[hybrid DFT (HSE06)] NaLiCd2Al2F12 (No. 149): computed band gap Eg = 7.45 eV
[DFT (r2SCAN)] Mg5Sc2O8 (No. 71): bulk modulus K = 148 GPa